Task: estimate the mBJ result for Li2BiSbS4 (space group Pmma) (remark: doubtful: the gap is so narrow that the bands may be crossed or inverted).
Answer: calculated min. direct gap 0.091 eV

Task: estimate the PBE result for In5NSb4 (space group R3m).
Answer: volumetric mass density 5.524 g/cm3, average distance from each atom to its closest neighbor 2.665 Å, a-axis lattice constant 4.491 Å, length of lattice vector c 55.52 Å and mean N-site bond distance (CN = 4) 2.512 Å

Q: What does PBE give for rock-salt gallium phosphide (space group Fm-3m)?
A: The near-Fermi-level density of states (DOS, window half-width ≈ 0.2 eV) is 0.531 states/eV per atom and the average electron speed at the Fermi level is 8.179 10⁵ m/s.

Q: What does PW91 give for NbCo2Cu (space group P3m1)?
A: The near-Fermi-level density of states (DOS, window half-width ≈ 0.2 eV) is 0.875 states/eV per atom, the average electron speed at the Fermi level is 3.193 10⁵ m/s, the spin polarization P close to the Fermi level is -47.95 % and the largest local spin magnetic moment μ_spin is 1.663 μB.

Q: What does LAK give for GaBP2 (space group R3m) (biaxially strained by -1.5% in the (0001) plane)?
A: The calculated energy band gap is 0.9 eV.

Q: What does r²SCAN give for LiCoPbO4 (space group Imma)?
A: The magnetization M is 0.0 μ_B/atom.

Q: What does PBE give for Ga3AlAs2Sb2 (space group Cm)?
A: The heat of formation is -0.2 eV per atom.

Task: estimate the optB86b-vdW result for FeCoNi2 (space group Pmm2) (+1% [001] uniaxial strain, lateral dimensions fixed).
Answer: magnetization M 1.4 μ_B/atom

Task: estimate the r²SCAN result for ScGa2AlO6 (space group Cm) (+4.5% biaxial strain in the (001) plane).
Answer: conduction-band effective mass 0.36 m_0

Q: What does r²SCAN give for Hf5ZrN6 (space group P2/m) (biaxially strained by -1% in the (001) plane)?
A: The volume is 11 Å3/atom.

Q: What does MACE-MPA-0 (machine-learned potential) give for CaCdSn2O6 (space group R3)?
A: The volume is 14 Å3/atom.

Task: estimate the CHGNet 0.3.0 (machine-learned potential) result for Si2CGe (space group Cm) (-2% biaxial strain in the (001) plane) (remark: doubtful: it relaxed to a cell whose proportions differ from the given one's by over 8%).
Answer: total energy per atom referenced to zero strain 6.471 meV per atom and ⟨σ∥⟩ (tension positive) -3.546 GPa

Q: What does PET-MAD-S 1.6 (machine-learned potential) give for TiTaCN (space group Cm)?
A: The heat of formation is -1.3 eV per atom.

Q: What does HSE06 give for β-silicon nitride (-1.5% uniaxial strain parallel to [0001])?
A: The calculated min. direct gap is 6.189 eV.
Measurements on unstrained Si3N4 (c (cubic), Fd-3m) find a band gap of 4.8 eV.

Task: estimate the PBE+D3(BJ) result for VSnS4 (space group P2/m) (biaxially strained by -3% in the (100) plane).
Answer: a-axis lattice constant 5.598 Å, unit cell dimension b 3.343 Å, length of lattice vector c 6.079 Å, volumetric mass density 4.349 g/cm3, average distance from each atom to its closest neighbor 2.397 Å and shortest V–neighbor distance in the first coordination shell 2.365 Å

Task: estimate the GFN1-xTB (tight binding) result for GeSi5N8 (space group Pm) (-0.8% biaxial strain in the (001) plane).
Answer: volume 11 Å3/atom

Task: estimate the r²SCAN result for Ag3CuAl8 (space group C222).
Answer: a-axis lattice constant 5.134 Å, unit cell dimension b 8.669 Å, length of lattice vector c 8.964 Å, volumetric mass density 5.020 g/cm3, average distance from each atom to its closest neighbor 2.615 Å and shortest Ag–neighbor distance in the first coordination shell 2.567 Å

Q: What does optB88-vdW give for TaMoS4 (space group P-6m2) (at 0.5 GPa)?
A: The electronic density of states at the Fermi level N(EF) is 0.425 states/eV per atom.

Task: estimate the PBEsol result for LaScAl2O6 (space group I-42m).
Answer: volumetric mass density 5.488 g/cm3, average distance from each atom to its closest neighbor 1.971 Å, a-axis lattice constant 5.211 Å, length of lattice vector c 7.439 Å and mean Sc-site bond distance (CN = 8) 2.385 Å

Task: estimate the HSE06@PBE result for Mg4SnSiO8 (space group C2/m).
Answer: calculated min. direct gap 4.673 eV

Task: estimate the PBE result for NbWO4 (space group Cmmm) (biaxially strained by +0.8% in the (001) plane).
Answer: volume 12 Å3/atom

Task: estimate the MACE-MPA-0 (machine-learned potential) result for Sc2TaVAl2As2 (space group Pm) (at 3 GPa).
Answer: volume 17 Å3/atom

Task: estimate the PBEsol result for HfSiC2 (space group P6_3mc) (biaxially strained by -1.5% in the (0001) plane).
Answer: a-axis lattice constant 3.294 Å, length of lattice vector c 10.86 Å, volumetric mass density 7.501 g/cm3, average distance from each atom to its closest neighbor 1.939 Å, shortest C–neighbor distance in the first coordination shell 1.858 Å and longest C bond length in the first coordination shell 2.231 Å

Task: estimate the PBEsol+SOC result for Heusler AuAgZn2 (same cell size and shape as AuCuZn2).
Answer: near-Fermi-level density of states (DOS, window half-width ≈ 0.2 eV) 0.229 states/eV per atom and average electron speed at the Fermi level 14.01 10⁵ m/s